Calculated properties

Mo(110), with half a layer of O in threefold hollows (2×1), C atom (bonded to 3 H and In; C-In 2.18 Å; one of 2 alike) of intact adsorbed InMe3, coverage 0.89 per nm²
functional: r²SCAN+rVV10
remark: at best metastable, as a reacted form is lower
bond length C-H: 1.09 Å
height above the adsorbate-free surface's top heavy atom: 2.4 Å

amorphous SiO2 with 4.1 OH per nm², C atom (in a molecule with no bond to the surface; bonded to H, C and N; one of 2 alike) of intact adsorbed imidazole, coverage 0.69 per nm²
functional: r²SCAN+rVV10
remark: one small patch, and a learned potential made the glass; the surface is metastable, as it has a lower form
bond length C-H: 1.08 Å
bond length C-C: 1.37 Å
bond length C-N: 1.38 Å
height above the adsorbate-free surface's top heavy atom: -0.2 Å

gaseous trimethoxy(methyl)silane (SiMe(OMe)3), C atom (bonded to 3 H and Si), molecule in isolation
functional: r²SCAN+rVV10
bond length C-H: 1.09 Å
bond length C-Si: 1.85 Å

Ir(111), with a quarter layer of O in fcc hollows (2×2), C atom (bonded to 3 H and O) of intact adsorbed MeOH, coverage 0.98 per nm²
functional: r²SCAN+rVV10
bond length C-H: 1.09 Å
bond length C-O: 1.45 Å
height above the adsorbate-free surface's top heavy atom: 1.9 Å

gaseous butanol (BuOH), C atom (bonded to 2 H, O and C), isolated molecule
functional: r²SCAN+rVV10
bond length C-H: 1.10 Å
bond length C-O: 1.43 Å
bond length C-C: 1.51 Å

clean (0001) face of Al$_2$O$_3$ in the alpha phase, C atom (in C4H12NSi; bonded to 3 H and N; one of 2 alike) of the adsorbed product of the step SiMe2(NMe2)2 → SiMe2(NMe2)* + NMe2*, θ = 0.73 nm⁻²
functional: r²SCAN+rVV10
remark: the product may have lower forms
bond length C-H: 1.09 Å
bond length C-N: 1.49 Å
height above the adsorbate-free surface's top heavy atom: 2.8 Å

GaN(10-10) (clean surface), C atom (in C2H3O2; bonded to 3 H and C) of reacted acetic acid (split into C2H3O2 (on Ga) and H (on N)), θ = 1.01 nm⁻²
functional: r²SCAN+rVV10
remark: other products may be lower
bond length C-H: 1.09 Å
bond length C-C: 1.49 Å
height above the adsorbate-free surface's top heavy atom: 3.5 Å

clean NiSi(010) (Pnma setting, b the shortest axis), C atom (bonded to H and 2 C, and to Si of the surface) of intact adsorbed CoCp(CO)2, θ = 0.89 nm⁻²
functional: r²SCAN+rVV10
remark: the thin slab distorts; the surface is metastable, as it has a lower form; partly dissociated, with a bond stretched by over 18%; a bond of the surface opens
bond length C-H: 1.10 Å
shortest bond length C-C: 1.50 Å
longest bond length C-C: 1.51 Å
bond length C-Si (to the surface): 1.99 Å
height above the adsorbate-free surface's top heavy atom: 1.9 Å

pristine ruthenium (0001) substrate, C atom (bonded to 2 H, C and S) of intact adsorbed HexSH, θ = 0.99 nm⁻²
functional: r²SCAN+rVV10
remark: at best metastable, as a reacted form is lower
bond length C-H: 1.09 Å
bond length C-C: 1.52 Å
bond length C-S: 1.85 Å
height above the adsorbate-free surface's top heavy atom: 3.3 Å

Si(100)-(2×1), with one Cl on each dimer atom, C atom (in C4H10Ga; bonded to 3 H and C; one of 2 alike) of reacted GaEt3 (split into C4H10ClGa (with Cl from the slab, with no bond to the surface) and C2H5 (on Si)), coverage 0.85 per nm²
functional: r²SCAN+rVV10
remark: other products may be lower
bond length C-H: 1.09 Å
bond length C-C: 1.53 Å
height above the adsorbate-free surface's top heavy atom: 3.3 Å

bare non-crystalline InGaZnO$_4$, C atom (bonded to 3 H and Zn) of intact adsorbed ZnMe2, θ = 0.86 nm⁻²
functional: r²SCAN+rVV10
remark: one small patch, and a learned potential made the glass; at best metastable, as a reacted form is lower
bond length C-H: 1.09 Å
bond length C-Zn: 1.93 Å
height above the adsorbate-free surface's top heavy atom: 1.2 Å

AlN(10-10) (clean surface), C atom (in C2H7Si; bonded to 3 H and Si; one of 2 alike) of reacted SiHMe3 (split into C2H7Si (on Al and N) and CH3 (on Al)), θ = 1.08 nm⁻²
functional: r²SCAN+rVV10
remark: other products may be lower
bond length C-H: 1.09 Å
bond length C-Si: 1.86 Å
height above the adsorbate-free surface's top heavy atom: 2.8 Å

hydroxylated (-111) surface of monoclinic HfO$_2$ with 2.3 terminal and 2.3 bridging OH groups per nm², C atom (bonded to 3 H and S) of intact adsorbed MeSO3H, θ = 0.76 nm⁻²
functional: r²SCAN+rVV10
remark: at best metastable, as a reacted form is lower
bond length C-H: 1.09 Å
bond length C-S: 1.75 Å
height above the adsorbate-free surface's top heavy atom: 2.8 Å

pristine copper (111) substrate, C atom (bonded to H, 2 C and Co; one of 5 alike) of intact adsorbed CoCp(CO)2, θ = 1.14 nm⁻²
functional: r²SCAN+rVV10
bond length C-H: 1.08 Å
shortest bond length C-C: 1.42 Å
longest bond length C-C: 1.43 Å
bond length C-Co: 2.18 Å
height above the adsorbate-free surface's top heavy atom: 3.0 Å

RuAl(110) (clean surface), C atom (bonded to 2 H, C and S) of intact adsorbed BuSH, θ = 1.00 nm⁻²
functional: r²SCAN+rVV10
remark: at best metastable, as a reacted form is lower
bond length C-H: 1.09 Å
bond length C-C: 1.52 Å
bond length C-S: 1.85 Å
height above the adsorbate-free surface's top heavy atom: 3.1 Å

bare β-Si3N4(0001), C atom (bonded to H, N and C, and to N of the surface; one of 2 alike) of intact adsorbed pyridine, coverage 0.67 per nm²
functional: r²SCAN+rVV10
remark: the surface is metastable, as it has a lower form
bond length C-H: 1.11 Å
bond length C-N: 1.48 Å
bond length C-C: 1.51 Å
bond length C-N (to the surface): 1.48 Å
height above the adsorbate-free surface's top heavy atom: 0.2 Å

gaseous cyclopentadiene (CpH), C atom (bonded to H and 2 C; C-C 1.35 to 1.46 Å; one of 2 alike), molecule in isolation
functional: r²SCAN+rVV10
bond length C-H: 1.08 Å

bare CoSi2(111), ending in a Si-Co-Si trilayer, C atom (in C2H8NSi; bonded to 3 H and N; one of 2 alike) of reacted SiH3(NMe2) (split into C2H8NSi (on Co and Si) and H (on Co and Si)), coverage 0.91 per nm²
functional: r²SCAN+rVV10
remark: other products may be lower
bond length C-H: 1.09 Å
bond length C-N: 1.48 Å
height above the adsorbate-free surface's top heavy atom: 2.8 Å

bare TiN(100), C atom (bonded to 3 H and C) of intact adsorbed acetic acid, coverage 0.86 per nm²
functional: r²SCAN+rVV10
bond length C-H: 1.09 Å
bond length C-C: 1.49 Å
height above the adsorbate-free surface's top heavy atom: 4.4 Å

hydroxylated anatase TiO$_2$ (001) facet with 4.7 singly coordinated OH groups per nm², C atom (in C2H6In; bonded to 3 H and In; one of 2 alike) of the adsorbed product of the step O-H* + InMe3 → O-InMe2* + CH4, θ = 0.78 nm⁻²
functional: r²SCAN+rVV10
remark: the real surface's full reconstruction is left out; the product may have lower forms
bond length C-H: 1.09 Å
bond length C-In: 2.14 Å
height above the adsorbate-free surface's top heavy atom: 2.3 Å

pristine aluminum (111) substrate, C atom (bonded to 2 H, C and S) of intact adsorbed EtSH, θ = 0.91 nm⁻²
functional: r²SCAN+rVV10
bond length C-H: 1.09 Å
bond length C-C: 1.52 Å
bond length C-S: 1.84 Å
height above the adsorbate-free surface's top heavy atom: 3.6 Å

gaseous bis(1-dimethylamino-2-methyl-2-propoxo)germanium (Ge(dmamp)2), C atom (bonded to 3 H and C; the lower in binding energy of 2 such; one of 2 alike), molecule in isolation
functional: r²SCAN+rVV10
bond length C-H: 1.09 Å
bond length C-C: 1.53 Å

pristine C54 TiSi$_2$(001), C atom (bonded to H, 2 C and Co; one of 5 alike) of intact adsorbed CoCp(CO)2, θ = 0.64 nm⁻²
functional: r²SCAN+rVV10
remark: the thin slab distorts; the surface is metastable, as it has a lower form; at best metastable, as a reacted form is lower; a bond of the surface opens
bond length C-H: 1.08 Å
shortest bond length C-C: 1.42 Å
longest bond length C-C: 1.43 Å
bond length C-Co: 2.09 Å
height above the adsorbate-free surface's top heavy atom: 3.1 Å